DFT results

Within HSE06, the (001) surface of Co2Pt3Ni4 [C2/m] (11.1 Å film) (remark: doubtful: it includes the strain energy of another functional's geometry) is found to have a surface formation energy of 1.65 J m-2.

a (110)-oriented half-Heusler ZrRuSb surface (15.5 Å film) was studied in HSE06 (remark: doubtful: it includes the strain energy of another functional's geometry), where its surface formation energy equals 1.41 J m-2.

Within PBEsol, a (001)-oriented ThPt2 surface [I4/mmm] (7.2 Å film) is found to have a surface formation energy of 1.20 J m-2.

Within vdW-DF-cx, a (010)-oriented NaAuSe2 surface [P21/c] (12.5 Å film) is found to have a CBM depth below vacuum of 4.70 eV.

Within PBEsol, a (110)-oriented CuZnAs surface [F-43m] (4.1 Å film) is found to have a CBM depth below vacuum of 3.61 eV.

Within PBEsol, a (110)-oriented SrReO3 surface [C2/m] (15.6 Å film) is found to have a CBM depth below vacuum of 2.85 eV.

Within MVS, the (001) surface of CsAlSe2 [C2/c] (16.6 Å film) is found to have an ionisation energy of 5.54 eV.

Hg2SiS4 [I-4] was studied in HSE06, where its calculated largest gap near EF equals 2.328 eV and its calculated HOMO-LUMO energy gap ΔEHL equals 2.328 eV.

Within r²SCAN+rVV10, Au substituting for Mg in MgO2 [Pa-3] (1 in 16) is found to have a substitution energy E_sub of 8.25 eV.

Hf3Mn3GaSb2 [P-62m] was studied in PBEsol, where its theoretical density equals 10.28 g cm⁻³, its mean nearest-neighbor separation equals 2.690 Å, its unit-cell parameter a equals 7.609 Å, its c lattice constant equals 3.266 Å and its average bond length from Mn to its 11 closest atoms equals 2.981 Å.

Within PBEsol, a neutral C vacancy (site 2 of 3) in Zr6C5O [C2/m] (36-atom cell, from the pure elements) is found to have a defect formation energy of 1.48 eV.

Within HSE06, the (11-20) surface of BaNiCu2 [R3m] (10.4 Å film) is found to have a calculated energy gap of 0.00 eV.

Within r2SCAN, a neutral Mg vacancy (next to 10 Mg and 2 Zn) in Mg5Zn [R32] (48-atom cell) (remark: doubtful) is found to have a density of states N(E) averaged over approximately EF ± 0.4 eV of 0.312 states/eV per atom.

Within PBEsol, V_W[0] in WPt6Ni [P4/mmm] (32-atom cell, from the pure elements) is found to have a defect formation energy of 1.37 eV.

Within PBEsol, La2ScAg [P4mm] is found to have a Debye characteristic temperature from elastic data of 202.5 K.

Within SCAN+rVV10, V_Ir[0] (site 2 of 3) in La2TiIr4Ge3 [P-4m2] (30-atom cell) is found to have a density of states N(E) averaged over approximately EF ± 0.4 eV of 0.685 states/eV per atom.

The (110) surface of Ru2AlSi [P4/mmm] (6.2 Å film) was studied in PBEsol, where its work function equals 4.84 eV.

Within r²SCAN-L, Mg_Sc (3-fold site) in Sc3P [Pnma] (1 in 24) is found to have a density of states N(E) averaged over approximately EF ± 0.4 eV of 0.996 states/eV per atom.

Within HISS, PbHgZn2Te4 [Pmm2] is found to have a calculated largest gap near EF of 1.364 eV and a calculated HOMO-LUMO energy gap ΔEHL of 1.364 eV.

Within HSE06, Co3NiAl4 [P4/mmm] is found to have a density of states N(E) averaged over approximately EF ± 0.4 eV of 0.216 states/eV per atom, a spin polarisation near the Fermi level of -6.02 % and a largest single-site spin moment (m_max) of 1.135 μ_B.

A (110)-oriented slab of Rh5CoAl4 (about 8 Å thick) was studied in r2SCAN, where its work function equals 4.80 eV.

S_Te[0] (site 2 of 3) in ordered SnS1.25Te0.75 [Pm] (24-atom cell, from the pure elements) was studied in r2SCAN (remark: doubtful: it includes the strain energy of another functional's geometry), where its defect formation energy equals -0.75 eV.

Within r2SCAN, V_Ti[0] (8-fold site) in Ti3MnPd4 [P4/mmm] (32-atom cell) is found to have a density of states N(E) averaged over approximately EF ± 0.4 eV of 0.595 states/eV per atom.

Within PBEsol, a (10-10)-oriented slab of MgYTl (about 13 Å thick, with Al for the outermost Tl) is found to have a calculated energy gap of 0.00 eV.

Within MACE-MPA-0 (machine-learned potential), a neutral B interstitial in Ba7Bi3O2 [I4/mmm] (24-atom cell, from the pure elements) is found to have a defect formation energy of 1.93 eV.

Br_O (site 1 of 2) in NiB2O4 [C2/c] (3.12% Br) was studied in PBEsol+SOC (remark: not the ground state), where its net μ_spin per cell equals 14.98 μ_B, its largest single-site spin moment (m_max) equals 1.581 μ_B and its highest atom-resolved orbital moment mL in absolute value equals 0.168 μ_B.

Within HSE06, Sc6AgTe2 [P-62m] is found to have a density of states N(E) averaged over approximately EF ± 0.4 eV of 0.728 states/eV per atom.

Within EAM (force field), Fe6PdPt [P4/mmm] is found to have a Fe3Pt–Fe3Pd mixing energy (Pm-3m endmembers as reference) of 10.45 meV per atom.

Mo_Ti in D022 TiAl3 [I4/mmm] (1 in 9) was studied in SOGGA, where its density of states N(E) averaged over approximately EF ± 0.4 eV equals 0.401 states/eV per atom.

Within SevenNet-l3i5 (machine-learned potential), NbNiSi [Pnma] is found to have a mean atomic volume of 13.7 Å³/atom.

Within HSE06, a (100)-oriented AgAl surface [C2/m] (8.2 Å film) is found to have a calculated energy gap of 0.00 eV.

ScTi3As2 [I4mm] was studied in SCAN, where its density of states N(E) averaged over approximately EF ± 0.4 eV equals 0.785 states/eV per atom.